Simulation summary

Cs3Bi2 in C2/c by r2SCAN+rVV10 -> bulk modulus B 12.3 GPa